Calculated properties

At the r²SCAN level, TiNi$_{3}$Al$_{2}$ in P4/mmm, #123 shows a total magnetic moment per atom of 0.00 μB/atom.

According to r²SCAN, Na2Hg(CO3)2 in R-3 has a first-order pressure coefficient of the electronic gap of 59.1 meV/GPa, a theoretical band gap volume deformation potential of -3.73 eV, a theoretical dE_g^dir/d ln V of -2.62 eV and a bulk modulus B of 63.0 GPa.